| Formula | System | Functional | Remark | log10 of the vapor pressure in Pa at -100 °C | log10 of the vapor pressure in Pa at -50 °C | log10 of the vapor pressure in Pa at 0 °C | log10 of the vapor pressure in Pa at 25 °C | Subl. temp. (VP = 1 mmHg) [K] |
|---|---|---|---|---|---|---|---|---|
| solid C4H9F3Si (SMILES C[Si](C)(C)C(F)(F)F) | molecular crystal, space group P21/m, 2 formula units per primitive cell | r²SCAN-D4//rev-vdW-DF2 | the same calculation in rev-vdW-DF2 missed its lab check on differences between like compounds; melting and decomposition are ignored | -0.1 | 3.2 | 5.2 | 5.9 | 204 |